compound; space group; case; functional; remark; result; experimental value
Be2BPN4(010); Pc; -; r²SCAN; -; surface energy 3.6 J/m2; -
VPt2N; R3m; -; r²SCAN; -; formation energy -0.4 eV/atom; -
copper germanide; Pm-3m; -; r²SCAN; -; "density 8.82 g/cm³; cohesive energy 3.86 eV/atom; states at Fermi level 0.296 per eV per atom"; -
TaNbAu2; P4mm; -; r²SCAN; -; volume 18 Å³/atom; -
K3Au4Te4; Pbam; -; r²SCAN; -; "density 6.83 g/cm³; energy above competing phases 44 meV/atom; cohesive energy 2.91 eV/atom; states at Fermi level 0.15 per eV per atom"; -
Ba12Zr9Mo2O36; R-3m; -; HSE06; -; calculated band gap 3.7 eV; -
terbium pyrogermanate(110); Fd-3m; -; r²SCAN; may be polar; surface energy 1.6 J/m2; -
Al6Ge5; R-3c; -; HSE06; -; "calculated least direct gap 1.15 eV; calculated band gap with spin-orbit coupling 0.79 eV; density 3.94 g/cm³; energy above competing phases 25 meV/atom"; -
ScCoGa(101); Pnma; -; RPBE; -; adsorption energy of N by RPBE -1.16 eV; -
Ga2ZrSe4; P3m1; -; HSE06; -; volume 28 Å³/atom; -
YbV31C31H; C2/m; -; r²SCAN; -; volume 9 Å³/atom; -
Hf2As; Pnnm; oxygen in an interstitial position; r²SCAN; -; "binding energy of one added O atom 5.05 eV; volume that one added O atom takes up 0.0 Å³; change of the cell's net moment with one O atom added 0.00 μB"; -
GaSiAs; Pmn21; -; r²SCAN; -; "shear modulus 54 GPa; Young's modulus 132 GPa"; -
Gd2BeB2O7; P-421m; hydrogen in an interstitial position; r²SCAN; -; "binding energy of one added H atom -2.61 eV; volume that one added H atom takes up 5.5 Å³; change of the cell's net moment with one H atom added 1 μB"; -
NaTl7U2O10; P1; -; r2SCANh; -; calculated band gap 2.4 eV; -
HfTiN; Pmn21; -; r²SCAN; -; "shear modulus 115 GPa; Young's modulus 290 GPa"; -
MgBe2Se3; Imm2; -; a search for surface states (r2SCAN+rVV10); may differ on a face or cut of like energy; "calculated part of the gap that surface states fill 0.11 eV; calculated reach of filled surface states into the gap 0.00 eV; calculated reach of empty surface states into the gap 0.11 eV"; -
CdIn2Zr2S8; Imm2; -; r2SCAN+rVV10; -; formation energy -1.2 eV/atom; -
SnGe5As2; R3m; -; r2SCAN+rVV10; -; "density 5.52 g/cm³; energy above competing phases 46 meV/atom; cohesive energy 3.73 eV/atom; states at Fermi level 0.07 per eV per atom"; -
magnesium telluride; P63/mmc; -; HSE06; -; calculated band gap 1.6 eV; MgTe (phase not stated): band gap 3.5 eV (approximate value)
AgVP2Se6; P1; (001) surface; r2SCAN+rVV10; -; "semilocal electron affinity 5.00 eV; semilocal ionisation energy 5.51 eV"; -
Ir2W3O12; Cmm2; -; r²SCAN; -; volume 12 Å³/atom; -
Sr8Pd; Fm-3m; -; r2SCAN+rVV10; -; volume 50 Å³/atom; -
RaBa3O4; Pm-3m; -; LDA; -; "density 7.07 g/cm³; energy above competing phases 21 meV/atom"; -
Sr3Ca(O2)4; I4/mcm; start: r²SCAN; GW (G0W0 from r2SCAN); -; calculated band gap 6.1 eV; -
RbBaZnIO6; F-43m; -; r²SCAN; -; volume 13 Å³/atom; -
Al2TeSe2; Cc; -; HSE06; -; calculated band gap 1.9 eV; -
Li4Ca3Si2N6; C2/m; -; HSE06; -; calculated band gap 3.5 eV; -
NiAs-type rhodium monotelluride(10-11); -; slab: large; learned potential, on a structure that it relaxed and DFT didn't; -; "adsorption energy of O by a learned potential, on a structure that it relaxed and DFT didn't 2.21 eV; adsorption energy of OH by a learned potential, on a structure that it relaxed and DFT didn't 1.06 eV; adsorption energy of O less that of OH by a learned potential, on a structure that it relaxed and DFT didn't 1.15 eV"; -
MgBe7Si8P16; P-4; -; LAK; -; magnetic moment 0.0 μB/atom; -
Ca2Sc8Pt9; R-3m; helium in an interstitial position; r²SCAN; -; "binding energy of one added He atom -0.86 eV; volume that one added He atom takes up 5.5 Å³; change of the cell's net moment with one He atom added 0.00 μB"; -
Pt2GeSi(110); Pmc21; sites: 2; RPA, on RPBE's structures; -; "adsorption energy of H in the RPA -0.59 eV; adsorption energy of CO in the RPA -0.16 eV; adsorption energy of H less that of CO in the RPA -0.43 eV"; -